formula, theory, result
"atom of sulfur moving across linkage 15 (Si²⁺-O-Si⁴⁺, bond angle of 142 degrees) in model A of the interface between Si(001) and SiO2", PET-MAD (a learned potential), formation energy (reference: atom in c-Si) 1.71 eV; migration barrier E_m 0.919 eV
Cu Σ27(115) grain boundary, PET-MAD (a learned potential), E_GB 0.778 J/m2; GB expansion e_GB 0.167 Å
Σ17(223) copper grain boundary with carbon in interstice 2 and sulfur replacing the host atom at the compact site, "r²SCAN (our DFT code, relaxing)", grain boundary segregation energy per defect -0.368 eV; E_GB 0.266 J/m2; GB expansion e_GB 0.876 Å; grain boundary specific resistivity 0.8008 fΩ m²
"Σ3(112) grain boundary in Mo with O at interstitial site 3 and substitutional S at the loose site, in a 3-fold supercell", PET-MAD (a learned potential), grain boundary segregation energy per defect -1.03 eV; E_GB -0.314 J/m2; GB expansion e_GB 0.663 Å
"As substituting for Ge in plane 3 (site 1, 4 Ge neighbors) at the a-Ti0.50Ge0.50/Ge interface, sample 2", "r²SCAN (VASP, relaxed)", segregation energy E_seg from the bulk -0.493 eV; electron Schottky barrier shift Δφ_Bn -0.377 eV; extra volume due to the impurity atom 5.12 Å^3
osmium (0001) surface with adsorbed O from an O2 exposure of 1000 × 10⁻⁶ Torr·s at 250 K, kinetic Monte Carlo on the mean of r²SCAN and BEEF-vdW, Θ(O) 0.69 ML
"substitutional As on Si site 2 (2 Ge and 2 Si neighbors) in layer 4 of the a-Ti0.62(Si,Ge)0.38/Si0.5Ge0.5 interface (sample 1)", HSE06 + SOC, segregation energy E_seg from the bulk -0.753 eV; electron Schottky barrier shift Δφ_Bn -0.762 eV
oxygen adlayer on a Pt(111) slab strained by +5%, "PET-MAD (a learned potential, free layers: 4, layers: 8)", adsorption energy of atomic oxygen at 1/4 monolayer coverage -2.54 eV; adsorption energy of oxygen on increasing the coverage from 1/4 to 1/2 ML -1.93 eV; differential O adsorption energy from 1/2 to 1 ML -0.995 eV; out-of-plane O vibration frequency at 1/4 monolayer 375 cm^-1
Σ5(310) tungsten grain boundary with hydrogen occupying interstitial position 1, r²SCAN, grain boundary segregation energy per defect -1.06 eV; GB expansion e_GB 0.372 Å; grain boundary specific resistivity 1.172 fΩ m²
"Sb substituting for Si in plane 3 (site 3, 4 Si neighbors) at the a-Co0.50Si0.50/Si interface, sample 2", HSE06 + SOC, segregation energy E_seg from the bulk -0.895 eV; electron Schottky barrier shift Δφ_Bn -0.734 eV
insertion of AlCl into the H3C–SiH3 bond, CCSD(T) at the basis limit, energy of the insertion transition state relative to the free reactants 178.34 kJ/mol; net energy change from reactants to products -68.95 kJ/mol; singlet-triplet energy difference of the attacking reactant 290.86 kJ/mol
"C hopping along Sn(for Si⁰)-Si³⁺-O at a Si(110)/SiO2 interface, model G (entry 7: Si-Si 2.42 Å, Si-O-Si 128°) at -4.0% strain", PET-MAD (a learned potential), formation energy (reference: atom in c-Si) 1.29 eV; final-state energy relative to the initial state of the hop 2.62 eV